At the DFT (PBEsol) level, the band of the Si-O stretch of OH bonded to Ru and Si (one mode per cell) at the reacting site after the step O-Ru(C5H5)* + HCOOH → O-Ru(O2CH)* + CpH (earlier: RuCp2 binds at O-H and loses Cp as CpH) on hydroxylated α-cristobalite SiO<sub>2</sub>(101) (single silanols, 4.9 OH/nm²) (1.6 nm² surface cell) (remark: the product may have lower forms) shows a mean bond length ⟨r⟩ of the stretching bonds of 1.693 Å.